When HgCdSeTe (P3m1, #156) is calculated with DFT-PBEsol, the formation enthalpy is -0.29 eV atom⁻¹.

When Sr4SbAs (Cmcm) is calculated with DFT (LDA), the formation enthalpy is -0.92 eV atom⁻¹.

We ran DFT (LDA) on Al$_{4}$CuPtSc$_{2}$ (Amm2, #38) (remark: doubtful: it includes the strain energy of another functional's geometry) and found that its formation enthalpy is -0.73 eV atom⁻¹.

When TiTa5C6 (P-3m1) is calculated with DFT-r2SCAN, the formation enthalpy is -0.81 eV atom⁻¹.

We ran MS0 on Cs2KI3 (P-3m1) and found that its formation enthalpy is -1.76 eV atom⁻¹.

We ran DFT-r2SCAN on NbZr2Zn3 (P4/mmm) and found that its formation enthalpy is -0.19 eV atom⁻¹.

When ZnNiTi$_{4}$ (P4/mmm, #123) is calculated with LAK, the formation enthalpy is -0.21 eV atom⁻¹.

When V$_{2}$Te (P4/nmm, #129) is calculated with PET-OMAD-S (machine-learned potential) (remark: doubtful: it includes the strain energy of another functional's geometry), the formation enthalpy is -0.15 eV atom⁻¹.

We ran DFT-PBEsol on CdZn$_{3}$RhSc (R3m, #160) and found that its formation enthalpy is -0.36 eV atom⁻¹.

We ran DFT (LDA) on Zn$_{3}$CdSeS$_{3}$ (Amm2, #38) and found that its formation enthalpy is -0.76 eV atom⁻¹.

We ran WC on Au$_{2}$Rb$_{2}$SeS$_{3}$ (Amm2, #38) and found that its formation enthalpy is -0.62 eV atom⁻¹.

When Ge3Si5 (R3m) is calculated with DFT-HSE06, the formation enthalpy is 0.02 eV atom⁻¹.

We ran DFT-PBEsol on Ta$_{2}$SnO$_{6}$ (C2/c, #15) and found that its formation enthalpy is -2.58 eV atom⁻¹.

When Ir$_{2}$BaAs$_{2}$ (I4/mmm, #139) is calculated with DFT-r2SCAN, the formation enthalpy is -0.76 eV atom⁻¹.

When Ge4P5N3 (R3) is calculated with optB88-vdW, the formation enthalpy is 0.16 eV atom⁻¹.

We ran DFT-r2SCAN on Al$_{6}$PAs$_{3}$Sb$_{2}$ (P$\bar{4}$m2, #115) and found that its formation enthalpy is -0.49 eV atom⁻¹.

We ran optB88-vdW on In$_{5}$P$_{3}$As$_{2}$ (Imm2, #44) and found that its formation enthalpy is -0.21 eV atom⁻¹.

When La$_{2}$PTe (P4/mmm, #123) is calculated with MS0, the formation enthalpy is -1.64 eV atom⁻¹.

We ran DFT-PBEsol on Ce3SnO8 (Pm-3m) and found that its formation enthalpy is -2.92 eV atom⁻¹.

When SnMgSe$_{2}$ (P3m1, #156) is calculated with DFT-PBEsol, the formation enthalpy is -0.76 eV atom⁻¹.

We ran r²SCAN+D3(BJ)-ATM on Li2Ca2Br3Cl3 (P1) (remark: doubtful: it includes the strain energy of another functional's geometry) and found that its formation enthalpy is -2.37 eV atom⁻¹.

When InHgAsSe (R3m, #160) is calculated with PET-OMAD-S (machine-learned potential), the formation enthalpy is -0.22 eV atom⁻¹.

When NbW$_{3}$C$_{2}$Si$_{2}$ (P3m1, #156) is calculated with DFT-r2SCAN, the formation enthalpy is -0.10 eV atom⁻¹.

When TaNi6Ga (P-6m2) is calculated with DFT (LDA) (remark: doubtful: it includes the strain energy of another functional's geometry), the formation enthalpy is -0.33 eV atom⁻¹.